Simulation summary

S at the coincidence interface of Mo(110) with bcc Ta(110) (one solute atom per 0.63 nm², matched at 9:8 surface cells, rotated by 19.5°, Ta strained by 1.1% and 1.1%) was studied in r2SCAN meta-GGA (remark: not checked against measurements; an idealized interface, with no sites tried inside the Ta; an atom of the conductor has entered the other material), where its free-surface segregation energy from a substitutional site in bulk Mo (negative if bound) (solute on the Ta fracture surface) equals -6.28 eV. Sn segregant at the Σ3 (112)[1$\bar{1}$0] STGB in bcc Mo (1 solute atom per 0.73 nm²) was studied in r2SCAN meta-GGA (remark: not checked against measurements), where its free-surface segregation energy from a substitutional site in bulk Mo (negative if bound) (solute at its most stable site on either fracture surface) equals -2.60 eV. interfacial Mg in the Mo(110)/SiO$_2$(0001) coincidence interface (crystalline SiO$_2$, α-quartz structure, O-terminated) (Γ = 1/1.19 atoms/nm², 17:6 interface supercell, twisted by 4.7°, SiO$_2$ lattice strained -0.9% and -4.3%) was studied in r2SCAN meta-GGA (remark: not checked against measurements; an idealized interface, with no sites tried inside the SiO2; the partner has distorted; the conductor would break within itself first; the fracture surfaces are metastable; the bare oxygen-rich face may have a lower form), where its free-surface segregation energy from a substitutional site in bulk Mo (negative if bound) (solute on the Mo fracture surface) equals -2.87 eV. Ni at the coincidence interface of Mo(110) with Ti-terminated TiN(111) (one solute atom per 0.98 nm², matched at 14:13 surface cells, rotated by 0.8°, TiN strained by 0.2% and -2.7%) was studied in r2SCAN meta-GGA (remark: not checked against measurements; an idealized interface, with no sites tried inside the TiN), where its free-surface segregation energy from a substitutional site in bulk Mo (negative if bound) (solute on the Mo fracture surface) equals -0.86 eV. Within r2SCAN meta-GGA, Si at the Mo(110)/TaN(0001) coincidence interface with Ta-terminated WC-type TaN (Γ = 1/1.05 atoms/nm², 15:14 interface supercell, twisted by 0.4°, TaN lattice strained 1.4% and -0.7%) (remark: not checked against measurements; an idealized interface, with no sites tried inside the TaN; the host has moments that may be an artifact) is found to have a free-surface segregation energy from a substitutional site in bulk Mo (negative if bound) (solute on the TaN fracture surface) of -0.34 eV. Within r2SCAN meta-GGA, Ru at the Mo(110)/β-Si$_3$N$_4$(0001) coincidence interface (Γ = 1/1.05 atoms/nm², 15:2 interface supercell, twisted by 19.5°, Si$_3$N$_4$ lattice strained 3.6% and 1.5%) (remark: not checked against measurements; an idealized interface, with no sites tried inside the Si3N4; the fracture surfaces are metastable) is found to have a free-surface segregation energy from a substitutional site in bulk Mo (negative if bound) (solute on the Mo fracture surface) of -0.63 eV. P at the Mo(110)/Si-terminated 3C-SiC(111) coincidence interface (Γ = 1/0.84 atoms/nm², 6:5 interface supercell, twisted by 19.5°, SiC lattice strained 2.3% and 0.2%) was studied in r2SCAN meta-GGA (remark: not checked against measurements; an idealized interface, with no sites tried inside the SiC), where its free-surface segregation energy from a substitutional site in bulk Mo (negative if bound) (solute on the Mo fracture surface) equals -2.61 eV.